DFT results

DFT-HSE06 gives the (100) facet of Rb2VCl3F (Immm) (4.2 Å film) (remark: not the ground state) a theoretical electronic band gap of 3.3 eV.

DFT-HSE06 gives the (101) facet of RhNi2Al3 (P4/mmm) (13.8 Å film) a theoretical electronic band gap of 0.0 eV.

HSEsol gives the (100) facet of Ca5LaN4 (C2/m) (22.7 Å film) a theoretical electronic band gap of 0.0 eV.

DFT-HSE06 predicts that the (100) facet of BaCaCdSb2 (Cmc21) (7.1 Å film) has a theoretical electronic band gap of 0.8 eV.

DFT-HSE06 gives the (0001) facet of Ru2Rh (P-3m1) (12.8 Å film) a theoretical electronic band gap of 0.0 eV.

DFT-HSE06 gives KLiBr2 (Cmcm) a theoretical electronic band gap of 5.6 eV.

HISS predicts that the (11-20) facet of SrLa2P (R3m) (4.1 Å film) has a theoretical electronic band gap of 0.0 eV.

DFT (LDA) gives the (001) facet of Sc2InN3 (Cmcm) (6.8 Å film) a theoretical electronic band gap of 1.5 eV.